DFT results

Zr<sub>3</sub>SiO<sub>8</sub> in I-42m, tetragonal by DFT (r2SCAN) (remark: signs depend on the cell's orientation) -> electro-optic tensor element r<sub>41</sub> -2.92 pm/V, electro-optic tensor element r<sub>63</sub> -1.85 pm/V
LiHoS<sub>2</sub> in R-3m, rhombohedral, n-type conduction by r2SCAN+SOC -> thermopower at 900 K for a doping level of 1e+18 cm⁻³ -660 uV/K, thermopower at 900 K for a doping level of 1e+19 cm⁻³ -462 uV/K, thermopower at 900 K for a doping level of 1e+20 cm⁻³ -268 uV/K, thermopower at 900 K for a doping level of 1e+21 cm⁻³ -104 uV/K